Calculated properties

Q: What does HSE06+D3(BJ) give for a sheet of Hf5S7Se3 in Cm (1 layer)?
A: The theoretical lowest direct band-gap energy E_dir is 1.801 eV and the directionally averaged hole effective mass (harmonic mean) is 0.248 mₑ.